Within HSE06, a Tc-on-Al substitution (Tc$_{\mathrm{Al}}$) in AlN (charge -1, spin 5/2, about C3v symmetry, nucleus: Al with 4 N at 1.89 Å, 5.05 Å from the atom with the most spin) is found to have a quadrupole coupling eQVzz/h of ²⁷Al of 0.75 MHz, a field-gradient asymmetry η of 0.00, a net spin on the atom (in its Voronoi cell) of 0.005 electrons, a net s spin on the atom (in its PAW sphere) of 0.002 electrons and a net p spin on the atom (in its PAW sphere) of 0.002 electrons.

A Zr–H defect pair (Zr$_{\mathrm{Al}}$–H$_{\mathrm{i}}$) in alpha-Al$_2$O$_3$ (charge +1, spin 1/2, about C1 symmetry, nucleus: Al with 6 O at 1.83 to 2.04 Å, 3.36 Å from the atom with the most spin) was studied in DD-PBE0 on HSE06 geometries (remark: this charge is never the stable one), where its quadrupole coupling eQVzz/h of ²⁷Al equals 3.50 MHz and its net spin on the atom (in its Voronoi cell) equals 0.005 electrons.